DFT results

At the PBEsol level, monolayer GeSe in the SnS structure (with +2% biaxial strain applied, after relaxing an initially polar structure) (remark: not checked against measurements) shows a lattice constant along the armchair axis of 4.152 Å, a lattice constant along the zigzag axis of 4.022 Å, a thickness between its outer atomic planes of 2.59 Å, a polar displacement of the metals along the armchair axis of 0.313 Å, an in-plane 2D polarization of 312 pC/m and an effective charge of a metal atom over its polar displacement of 5.2 e.